DFT results

the gas-phase dissociation FeCp(CO)2 → FeCp(CO) + CO by B2GP-PLYP-D3(BJ)//ωB97X-D3(BJ) (remark: not checked against measurements; spin-contaminated) -> bond dissociation energy D_0 2.27 eV
reaction TiCpCl* → TiCl* + (Cp)* on Al-terminated Al3Ti(110) by rev-vdW-DF2 (remark: this method missed its lab check; only an estimate, as no saddle converged) -> barrier height from the adsorbed reactant to the transition state 1.62 eV
amorphous-phase SiO$_{2}$, θ(F) = 4.1 nm⁻², reaction Si* + F* + Al(CH3)3(g) → Si(CH3)* + AlF(CH3)2(g) at a top Si atom (originally bonded to 3 O and 1 F), in-plane supercell area: 1.45 nm2 by ωB97M-V//r²SCAN+rVV10 (remark: not checked against measurements; one patch of a glass that a learned potential made) -> ΔE$_{rxn}$ for the ligand-uptake step -0.72 eV
LiAu3 (space group Pm-3m), r2SCAN structure by LAK + Boltzmann transport with a constant mean free path (remark: the same calculation in r2SCAN missed its lab check; the mean Hall coefficient's sign depends on the scattering that is assumed) -> normal Hall coefficient at 295 K (low field, negative for n-type conduction) -0.318 ×10⁻¹⁰ m³/C
HBr on the bare tantalum (110) surface, associative (non-dissociative) adsorption at 0.81 nm⁻² by r²SCAN+rVV10 (remark: at best metastable, as a reacted form is lower in r2SCAN+rVV10) -> shortest interfacial Br-Ta bond, adsorbate Br to substrate Ta 2.79 angstrom, largest change in Br–H bond distance upon adsorption 0.029 angstrom
SiMe3(NMe2) adsorbed on bare bixbyite Y2O3(111), coverage 0.52 per nm², intact by r²SCAN+rVV10 (remark: not checked against measurements) -> electronic adsorption energy ΔE$_{ads}$, exothermic negative -1.36 eV
InGaZnO$_{4}$ with an amorphous structure, O atom (of a hydroxyl; neighbours Zn at 1.98 Å (which has 4 O), In at 2.20 Å (6 O), In at 2.46 Å (6 O); H at 0.980 Å; 0.98 Å from the defect) at interstitial H (charge +1; as a hydroxyl; nearest metals Zn at 2.4 Å, In at 2.7 Å, In at 2.9 Å, Zn at 2.9 Å and In at 2.9 Å) by LAK on r²SCAN geometries (remark: such values missed their lab check; a learned potential made the glass; includes a lasting rearrangement of the glass) -> C_Q(¹⁷O) -6.26 MHz, quadrupole asymmetry parameter η 0.24
clean InAs(110), reaction Si (adatom) + In (top layer) → Si (top layer) + In (adatom) (an adatom's exchange into the top layer), 1.57 nm² cell by transition-state theory on rev-vdW-DF2//r²SCAN+rVV10 (remark: not checked against measurements) -> base-10 logarithm of the barrier-crossing rate constant in s⁻¹ at 400 °C 10.2, base-10 logarithm of the barrier-crossing rate constant in s⁻¹ at 550 °C 10.7, base-10 logarithm of the barrier-crossing rate constant in s⁻¹ at 700 °C 10.9
pristine TiN(100), reaction [C2H5O]* + Ru(tmm)(CO)3 → [C2H5O]Ru(tmm)(CO)2* + CO (Ru(tmm)(CO)3 = tricarbonyl(trimethylenemethane)ruthenium) at a full inhibitor layer of ethanol (bound by EtOH → C2H5O* + ½ H2; 6.7 per nm²), less one molecule per cell,, 1.78 nm² supercell, gas pressure 10 Pa by transition-state theory on optB88-vdW//r²SCAN+rVV10 (remark: not checked against measurements; from a constrained structure, not a true saddle; with estimated vibrations) -> log10 of the first-order rate constant for reaction of the adsorbed species, in s⁻¹, at 250 °C -25.5
amorphous phase of In-Ga-Zn-O with 1:1:2 cation stoichiometry, O atom (bonded to 1 In, 2 Ga and 1 Zn at 1.89 to 2.29 Å), no defects, quench #1 by r2SCAN meta-GGA (remark: such values missed their lab check; a learned potential made the glass) -> C_Q(¹⁷O) -4.38 MHz, quadrupole asymmetry parameter η 0.62
substitutional P atom in the top layer of Mo(110) by BEEF-vdW on rescaled rev-vdW-DF2 geometries (remark: the same calculation in rev-vdW-DF2 missed its lab check on pure metals) -> E$_{form}$(P_Mo) with respect to PH$_{3}$(g) − 3/2 H$_{2}$(g) and solid Mo -1.89 eV, impurity segregation energy, E(this site) − E(same site type 4.4 Å deep) -1.84 eV
zinc-blende GaAs (space group F-43m), Sn on Ga's site, charge +1, atom: As with 3 Ga at 2.47 Å and 1 Sn at 2.60 Å, 2.6 Å from the defect by r²SCAN ΔSCF (remark: such values missed their lab check; one k-point can split like atoms by about 0.3 eV) -> As 3d binding energy shift with respect to the pristine bulk 0.46 eV, initial-state contribution to the As 3d core-level shift relative to the perfect crystal 0.51 eV, final-state term of the As 3d CLS (referenced to the defect-free bulk) -0.05 eV
antipolar orthorhombic (Pbca) HfO2 with Ta on 12.5% of the cation sites and compensating vacancies on 3.12% of the cation sites, stress-free, one quasi-random Hf27Ta4O64 cell by DFT-LDA (remark: not checked against measurements) -> ΔE relative to the polar Pca2_1 phase -19.3 meV per formula unit
Si(100)-(2×1), with one F on each dimer atom, etch step (*Ge)2(*SiF)SiF + HF(g) → (*Ge)(*SiF)SiF2 + *GeH (HF breaking the Si-Ge back bond; Ge in place of two of the site's Si neighbours), 1.18 nm² cell by HSE06-D3(BJ)//r²SCAN+rVV10 (remark: not checked against measurements) -> energy change on adsorption of the intact reactant (negative if bound) -0.31 eV, relative energy of the product (separated reactants = 0) -0.45 eV
β-Si$_{3}$N$_{4}$(0001) surface with 6.0 NH$_{2}$/nm² and 6.0 NH/nm², reaction N-H* + AlMe2Cl → N-AlMeCl* + CH4 (first ligand exchange), 1.50 nm² simulation cell by ωB97M-V//r²SCAN+rVV10 (remark: r2SCAN+rVV10 missed its lab check on barriers) -> activation energy from the adsorbed state 1.56 eV, TS energy vs. separated reactants -0.19 eV, reverse activation energy from the adsorbed products 1.35 eV
the transition state of the gas-phase ligand exchange Ta(CH3)3Cl2 + Si2H6 → TaH(CH3)2Cl2 + CH3SiH2SiH3, singlet path by ωB97X-D3(BJ) -> r(Ta–C) for the bond being broken 2.36 angstrom, Mayer bond order (MBO) of the Ta–C bond being broken 0.61, r(Si–H) for the bond being broken 1.66 angstrom, Mayer bond order (MBO) of the Si–H bond being broken 0.36, r_Ta–H (forming bond) 1.81 angstrom, BO_Mayer(Ta–H) of the forming bond 0.51
V_O with added F near the a-SiO$_{2}$/a-InGaZnO$_{4}$ interface, 3.3 Å into the a-InGaZnO$_{4}$ from interface 1 by r2SCAN meta-GGA (remark: one site in one model; includes a wider rearrangement of the stack; a lower structure may be missing; not checked against measurements) -> detachment energy of fluorine as a free atom when the Fermi level lies at the valence band edge of amorphous InGaZnO$_{4}$ 3.36 eV, binding energy E$_{b}$ referenced to an isolated F atom, positive for a bound state, for the Fermi level at the middle of the amorphous InGaZnO$_{4}$ band gap 4.12 eV, E$_{bind}$ of F (isolated-atom reference, positive = stable against loss of the atom), E$_{F}$ at the amorphous InGaZnO$_{4}$ CBM 4.87 eV
GaN, nitrogen–boron defect pair ($\mathrm{N_{i}}$–$\mathrm{B_{Ga}}$), charge +2, spin 1/2, about Cs symmetry, nucleus: N with 2 N at 1.39 Å and 1 B at 1.45 Å, part of the defect and with the most spin by r²SCAN on HSE06 geometries (remark: in a test radical the isotropic part was over 25% off the all-electron value) -> a$_{iso}$(¹⁴N) 48.7 MHz, b(¹⁴N) in A∥ = a + 2b 32.8 MHz
sinoite (Si$_{2}$N$_{2}$O), vacancy–oxygen defect pair (VSi–ON), charge state -3 by r2SCAN meta-GGA (remark: such values missed their lab check) -> ΔE$_{B}$(N 1s) w.r.t. perfect bulk (initial-state approx., 1 atom, 3.2 Å from defect center) -4.22 eV, ΔE$_{B}$(O 1s) w.r.t. perfect bulk (initial-state approx., 1 atom, 3.4 Å from defect center) -1.54 eV, ΔE$_{B}$(N 1s) w.r.t. perfect bulk (initial-state approx., 1 atom, 3.4 Å from defect center) -1.90 eV, ΔE$_{B}$(N 1s) w.r.t. perfect bulk (initial-state approx., 1 atom, 3.6 Å from defect center) -1.82 eV
gas-phase reaction AlMe2Et → AlHMe2 + C2H4 by transition-state theory on ωB97M(2)//PBE0-D3(BJ) (remark: not checked against measurements) -> lg(k∞/s⁻¹) at T = 200 °C -3.5, lg(k∞/s⁻¹) at T = 300 °C -0.8, lg(k∞/s⁻¹) at T = 400 °C 1.2
AlN, germanium-for-nitrogen substitution (GeN), overall spin moment 3 μB when the defect charge is +2, 2 μB when it is +1 by HISS (remark: such barriers missed their lab check, and real ones can be far lower) -> classical hole trapping barrier from configuration-coordinate potential energy curves, defect charge +1 before capture 0.72 eV, Marcus-theory energy barrier to hole capture, initial charge +1 0.58 eV
aq. reaction producing CH$_{3}$COOH + SiF$_{2}$(OH)(OSiH$_{3}$) from CH$_{3}$C(O)OOH + SiF$_{2}$(OH)(SiH$_{3}$), 1 M undissociated species in pure water, implicit solvent only by PBE0-D3(BJ)/SMD//B3LYP-D4 (remark: checked against only a few measurements) -> Gibbs free energy change for the reaction at 25 °C -515.2 kJ/mol
amorphous oxide of Ga and Zn in the atomic ratio 5:1, O atom (bonded to 2 Ga and 1 Zn; to 3 Ga and 1 Zn without the defect; 2.42 Å from the defect) at interstitial H (charge +1; as a hydroxyl; nearest metals Ga at 2.5 Å, Ga at 2.5 Å, Zn at 2.5 Å, Zn at 2.5 Å and Ga at 2.6 Å) by r2SCAN meta-GGA (remark: not checked against measurements; a learned potential made the glass; includes a lasting rearrangement of the glass; without the cell's charged background, about 0.2 eV higher per unit of positive charge; with the core hole its sign may differ) -> initial-state O 1s core-level binding energy shift relative to the O average in the defect-free film -0.69 eV, defect-induced initial-state shift in the O 1s binding energy of the same atom -1.12 eV
polar orthorhombic (Pca21) HfO2 with Mg on 6.25% of the cation sites and compensating vacancies on 3.12% of the O sites, (111) film at 0% biaxial strain, one quasi-random Hf30Mg2O62 cell, single domain, axis 1 the long one and 3 along the polarization as counted from fluorite by r2SCAN meta-GGA (remark: not checked against measurements) -> piezoelectric modulus e$_{33}$ -0.87 C m⁻², piezoelectric modulus e$_{31}$ -1.18 C m⁻², piezoelectric modulus e$_{32}$ -1.10 C m⁻², piezoelectric modulus e$_{15}$ -0.11 C m⁻², piezoelectric modulus e$_{24}$ 0.58 C m⁻²
Al in place of one Rh atom 1.2 Å below the Rh(110) surface by rev-vdW-DF2 (remark: this method missed its lab check on pure metals; reference state: run without spin, though it may be magnetic) -> impurity segregation energy, E(this site) − E(same site type 5.2 Å deep) -0.23 eV
isolated system of one neutral niobium atom and one neutral rhodium atom, most stable electronic state found, plus sign indicates excess positive charge on the Rh side by scalar-relativistic r²SCAN -> permanent dipole moment (PDM) at R = 1.3 Å -1.37 D, permanent dipole moment (PDM) at R = 1.4 Å -1.66 D, permanent dipole moment (PDM) at R = 1.5 Å -1.77 D, permanent dipole moment (PDM) at R = 1.6 Å -1.32 D, permanent dipole moment (PDM) at R = 1.8 Å -1.42 D, permanent dipole moment (PDM) at R = 2 Å -1.46 D
O vacancy holding one H in amorphous In-Zn oxide (In:Zn = 1:1), average over sites by HISS + transition-state theory with r²SCAN prefactors (remark: a learned potential made the glass; not checked against measurements; only 9 of 21 sites gave a value; in r2SCAN it would probably ionise first at some sites) -> log10 of the hop rate (s⁻¹) for the lowest-barrier H jump between metal atoms, charge state +1, 100 °C -6.5, log10 of the hop rate (s⁻¹) for the lowest-barrier H jump between metal atoms, charge state +1, 250 °C -0.8, log10 of the hop rate (s⁻¹) for the lowest-barrier H jump between metal atoms, charge state +1, 400 °C 2.4
initially bare diamond(100), with symmetric dimers (2×1), after adsorbing 23.7 H per nm², 1.01 nm² cell by r²SCAN+rVV10 (remark: a rebuilt layer, which a real surface needn't reach; r2SCAN+rVV10's magnetism here may be an artefact) -> mean Bader charge before modification of surface C bonded to 1 H of the added atoms -0.02 e, average Bader charge on surface C atoms with 1 added H, after surface modification 0.02 e, initial mean bond distance to back-bonded C neighbors, intact bonds, for surface C that takes up 1 added H 1.491 angstrom, mean C–C back-bond length after modification, intact back bonds of surface C bonded to 1 added H 1.547 angstrom
F_Ni defect 1.4 Å beneath the Al-terminated (100) surface of NiAl, relaxed F position: off-site by r²SCAN+rVV10 on rescaled rev-vdW-DF2 geometries (remark: the same calculation in rev-vdW-DF2 missed its lab check on pure metals; metastable, as the impurity lies over 1 eV lower away from the site) -> impurity segregation energy, E(this site) − E(same site type 4.3 Å deep) -0.06 eV
interstitial hydrogen at the coincidence boundary between NiAl(110) and the Ta-terminated (0001) surface of WC-type TaN, interfacial solute density of one atom per 1.51 nm², 13:20 surface cells in coincidence at 16.1°, TaN side strained by 1.5% and -0.6% by RPBE (remark: not checked against measurements; an idealized interface, with no sites tried inside the TaN) -> E$_{seg}$,min (bulk interstitial reference in NiAl, negative = bound) -0.85 eV
gaseous CoF(NH2), name: amidofluorocobalt by r²SCAN-D4//ωB97X-D3(BJ) (remark: not checked against measurements; an electronic state is unsure; a ground state's spin is unsure) -> adiabatic ionisation energy 9.06 eV
alpha-Al$_{2}$O$_{3}$, phosphorus-for-aluminum substitution (PAl) by DD-RSH-CAM (remark: a further charge may be stable) -> highest stable defect charge state 2 e, lowest stable net charge -4 e